Computed values

## GaN, defect pair of substitutional oxygen on the nitrogen site and a fluorine interstitial defect (O_N–F_i), charge +1, spin 1/2, about C1 symmetry, nucleus: Ga with 4 N at 1.89 to 1.95 Å, 1.89 Å from the atom with the most spin
DD-PBE0 on HSE06 geometries results
remark: this charge is never the stable one; the isotropic part lacks core polarization
A_iso(⁶⁹Ga): -101 MHz
⁶⁹Ga anisotropic hyperfine parameter b (A∥ = a + 2b): 2.15 MHz